Simulation summary

When Sc on Al's site next to Ti on Al's site in wurtzite AlN in P63mc (charge -1, spin 1, about Cs symmetry, nucleus: Al with 4 N at 1.86 to 1.90 Å, 2.92 Å from the atom with the most spin, mean of 2 alike) is calculated with HSE06 hybrid DFT (remark: the isotropic part lacks core polarization), the a_iso(²⁷Al) is 5.56 MHz and the b(²⁷Al) = (A∥ − A_iso)/2 is 0.39 MHz.
When C on Al's site next to Zr on Al's site in α-Al2O3 in R-3c (charge +1, spin 1/2, about C3 symmetry, nucleus: Al with 6 O at 1.84 to 1.96 Å, 2.96 Å from the atom with the most spin, mean of 3 alike) is calculated with HSE06 hybrid DFT (remark: this charge is never the stable one; the isotropic part lacks core polarization), the a_iso(²⁷Al) is 5.46 MHz and the b(²⁷Al) = (A∥ − A_iso)/2 is 0.94 MHz.